First-principles data

Task: estimate the r²SCAN result for LiScNiSn (space group F-43m, #216).
Answer: average volume of lithium atoms by Bader partitioning 3.2 Å3, average volume of scandium atoms by Bader partitioning 11.8 Å3, average volume of nickel atoms by Bader partitioning 19.3 Å3 and average volume of tin atoms by Bader partitioning 27.8 Å3

Q: What does r2SCAN+rVV10 give for AgBi3Te5 (space group C2/m)?
A: The 11 component of the elastic stiffness tensor in Voigt notation is 49.2 GPa, the 12 component of the elastic stiffness tensor in Voigt notation is 29.2 GPa, the 13 component of the elastic stiffness tensor in Voigt notation is 29.2 GPa, the 22 component of the elastic stiffness tensor in Voigt notation is 65.5 GPa, the 23 component of the elastic stiffness tensor in Voigt notation is 22.6 GPa and the 33 component of the elastic stiffness tensor in Voigt notation is 65.6 GPa.

Q: What does r²SCAN give for CaPd5Bi2 (space group I4/mmm)?
A: The volume per atom is 19.2 Å³ per atom.

Task: estimate the r2SCAN+rVV10 result for Ag$_3$Ga$_3$SiSe$_8$ (space group P-4, #81).
Answer: 16 component of the elastic stiffness tensor in Voigt notation 0.6 GPa

Task: estimate the r2SCAN+U shifted to the HSE06 gap result for monoclinic CoZnAgF6 (space group Cc).
Answer: calculated absorption threshold measured from the band-gap energy 0.01 eV, direct-transition absorption onset at α = 10 × 10⁴ cm⁻¹ 1.92 eV, linear absorption coefficient (direct transitions, 589 nm) 34 per μm and maximum theoretical PV efficiency for a 0.5-micrometer-thick absorber (direct absorption only) 23.7 %

Q: What does r²SCAN give for BaSr2Ag4 (space group Immm) (remark: metallic, and in good metals electrons carry most of the heat)?
A: The bulk-to-shear modulus ratio is 2.17, the longitudinal speed of sound is 3.04 km/s, the transverse sound velocity is 1.62 km/s, the Debye sound velocity v$_D$ is 1.81 km/s, the θ$_{Debye}$ is 172 K and the lower limit of lattice thermal conductivity is 0.35 W m-1 K-1.

Q: What does r²SCAN give for HfTi4Mn (space group C2/m)?
A: The elastic shear modulus is 67.9 GPa, the Young's modulus of elasticity is 174 GPa, the Poisson ratio is 0.28, the mass density is 7.08 g/cm^3, the bulk modulus B is 130 GPa and the universal anisotropy index A^U is 0.13.

Q: What does r²SCAN give for SrZn2Sn2 (space group P21/m)?
A: The V$_{zz}$(Sr) is 1.69 ×10²¹ V/m², the EFG asymmetry parameter η at the Sr site is 0.08, the modulus of the strontium nuclear quadrupole coupling e²Qq/h is 12.5 MHz and the highest ν$_{NQR}$(Sr) is 2.08 MHz.

Q: What does r²SCAN give for Sr$_2$GaTcO$_6$ (space group Fm-3m, #225)?
A: The imaginary part of the dielectric constant due to interband transitions at 3 eV is 1.3 and the imaginary part of the dielectric constant due to interband transitions at 5 eV is 1.8.

Task: estimate the r²SCAN result for Ti$_2$RhN (space group R-3m, #166).
Answer: spectral width of the hyperbolic regime 0.00 eV and ⟨ε$_2$^inter⟩ (800–2500 nm) 51

Q: What does r2SCAN+rVV10 give for Hg$_2$NpO$_4$ (space group P-1, #2)?
A: The DOS effective mass m*$_{DOS}$ (holes) is 1.7 m₀, the effective density of states for holes at T = 300 K is 5.7e+19 per cm³ and the VB1–VB2 splitting in the spin channel of the VBM is 0.19 eV.

Q: What does r²SCAN give for Ce$_2$SnH$_2$ (space group I4/mmm, #139)?
A: The volume per atom is 19.5 Å³ per atom.

Q: What does r²SCAN give for TiZn$_6$ (space group R-3m, #166)?
A: The elastic shear modulus is 44.3 GPa, the Young's modulus of elasticity is 115 GPa, the Poisson ratio is 0.30, the mass density is 6.90 g/cm^3, the bulk modulus B is 94.1 GPa and the universal anisotropy index A^U is 1.3.

Q: What does r²SCAN give for Pt$_4$Sn$_{12}$Bi (space group Im-3, #204)?
A: The imaginary part of the dielectric constant due to interband transitions at 3 eV is 12 and the imaginary part of the dielectric constant due to interband transitions at 5 eV is 5.8.

Task: estimate the r2SCAN+rVV10 shifted to the HSE06 gap result for Cs2KTaPo4 (space group I-42m).
Answer: calculated absorption threshold measured from the band-gap energy 0.02 eV, direct-transition absorption onset at α = 10 × 10⁴ cm⁻¹ 2.27 eV, linear absorption coefficient (direct transitions, 589 nm) 6.8 per μm and maximum theoretical PV efficiency for a 0.5-micrometer-thick absorber (direct absorption only) 26.7 %

Q: What does r²SCAN give for VWB$_3$ (space group Cmcm, #63)?
A: The avg. Bader charge (V) is 1.32 e, the avg. Bader charge (W) is 0.77 e and the avg. Bader charge (B) is -0.70 e.

Task: estimate the r2SCAN+rVV10 result for monoclinic UAc2Tl2S6 (space group C2/m).
Answer: volume per atom 31.7 Å³ per atom

Q: What does r²SCAN give for Mg$_5$Au$_4$Bi (space group P4/mmm, #123)?
A: The V$_{zz}$(Bi) is -26.7 ×10²¹ V/m², the EFG asymmetry parameter η at the Bi site is 0.00, the modulus of the bismuth nuclear quadrupole coupling e²Qq/h is 273 MHz and the highest ν$_{NQR}$(Bi) is 45.5 MHz.

Q: What does r²SCAN give for Hf$_6$PtSn$_2$ (space group P-62m, #189)?
A: The Hf 5d partial density of states at the Fermi level per eV per Hf atom is 0.73, the Pt 5d partial density of states at the Fermi level per eV per Pt atom is 0.16, the Sn 5s partial density of states at the Fermi level per eV per Sn atom is 0.009 and the Sn 5p partial density of states at the Fermi level per eV per Sn atom is 0.18.

Q: What does r2SCAN+rVV10 give for ZnIn2TeSe3 (space group P1)?
A: The 24 component of the elastic stiffness tensor in Voigt notation is -3.9 GPa, the 25 component of the elastic stiffness tensor in Voigt notation is 0.4 GPa, the 26 component of the elastic stiffness tensor in Voigt notation is 3.4 GPa, the 34 component of the elastic stiffness tensor in Voigt notation is -3.9 GPa, the 35 component of the elastic stiffness tensor in Voigt notation is -4.0 GPa and the 36 component of the elastic stiffness tensor in Voigt notation is 0.9 GPa.

Task: estimate the r²SCAN result for Y$_2$O$_2$(CN$_2$) (yttrium oxycyanamide) (space group P6$_3$/mmc, #194).
Answer: average volume of yttrium atoms by Bader partitioning 12.8 Å3, average volume of carbon atoms by Bader partitioning 7.5 Å3, average volume of oxygen atoms by Bader partitioning 14.0 Å3 and average volume of nitrogen atoms by Bader partitioning 18.2 Å3

Task: estimate the r2SCAN+SOC result for Li$_4$PbPdO$_6$ (space group C2, #5).
Answer: spin-orbit-induced spin splitting in the valence band 13 meV and CB spin splitting 3 meV

Task: estimate the r²SCAN result for Ba$_3$Au$_3$In$_8$ (space group C2/m, #12).
Answer: calculated energy gap including spin-orbit interaction 0.00 eV

Task: estimate the r²SCAN result for rhombohedral CuPt6Y2B (space group R-3m).
Answer: volume-normalised absorption cross-section of a small spherical particle in water over 400–700 nm 16 μm²/μm³ and volume-normalised absorption cross-section of a small spherical particle in water over 700–1350 nm 5.2 μm²/μm³